r2SCAN+rVV10 predicts that orthorhombic SrEr2Se4 (strontium erbium selenide) in Pnma has an average net Bader charge per Sr atom of 1.53 e, an average net Bader charge per Er atom of 1.91 e and an average net Bader charge per Se atom of -1.34 e.
r²SCAN predicts that tetragonal YbPt2Si2 (ytterbium platinum silicide) in I4/mmm has an average net Bader charge per Yb atom of 1.52 e, an average net Bader charge per Pt atom of -1.34 e and an average net Bader charge per Si atom of 0.57 e.
r²SCAN predicts that trigonal Mn2Os(CN)6 in P-31m has an average net Bader charge per Mn atom of 1.58 e, an average net Bader charge per Os atom of 1.29 e, an average net Bader charge per C atom of 0.85 e and an average net Bader charge per N atom of -1.59 e.
r²SCAN predicts that orthorhombic HoReB4 (holmium rhenium boride) in Pbam has an average net Bader charge per Ho atom of 1.69 e, an average net Bader charge per Re atom of 0.34 e and an average net Bader charge per B atom of -0.51 e.
r2SCAN+U gives trigonal InGaMo2O8 (indium gallium molybdenum oxide) in P-3m1 an average net Bader charge per In atom of 0.94 e, an average net Bader charge per Ga atom of 2.13 e, an average net Bader charge per Mo atom of 2.78 e and an average net Bader charge per O atom of -1.08 e.
r2SCAN+rVV10 gives triclinic C10H12MnO4P in P-1 an average net Bader charge per Mn atom of 0.95 e, an average net Bader charge per H atom of -0.04 e, an average net Bader charge per C atom of 0.34 e, an average net Bader charge per P atom of 0.90 e and an average net Bader charge per O atom of -1.20 e.
r2SCAN+rVV10 predicts that tetragonal SO2F2 in P41212 has an average net Bader charge per S atom of 4.07 e, an average net Bader charge per O atom of -1.33 e and an average net Bader charge per F atom of -0.71 e.
r²SCAN predicts that tetragonal Fe2RhSi (iron rhodium silicide) in P4mm has an average net Bader charge per Fe atom of 0.16 e, an average net Bader charge per Rh atom of -0.82 e and an average net Bader charge per Si atom of 0.50 e.
r2SCAN+rVV10 predicts that monoclinic intermetallic Ba12Rh5Ag in C2/m has an average net Bader charge per Ba atom of 0.82 e, an average net Bader charge per Rh atom of -1.72 e and an average net Bader charge per Ag atom of -1.28 e.
r²SCAN predicts that rhombohedral Cs2AcU3O12 (cesium actinium uranium oxide) in R-3m has an average net Bader charge per Cs atom of 0.92 e, an average net Bader charge per Ac atom of 2.38 e, an average net Bader charge per U atom of 3.01 e and an average net Bader charge per O atom of -1.10 e.
r²SCAN predicts that hexagonal Ta4AuZnC2 (tantalum gold zinc carbide) in P-6m2 has an average net Bader charge per Ta atom of 1.46 e, an average net Bader charge per Au atom of -1.11 e, an average net Bader charge per Zn atom of -0.61 e and an average net Bader charge per C atom of -2.07 e.
r2SCAN+rVV10 gives tetragonal SrSn2Sb (strontium tin antimonide) in P4/mmm an average net Bader charge per Sr atom of 1.31 e, an average net Bader charge per Sn atom of -0.25 e and an average net Bader charge per Sb atom of -0.80 e.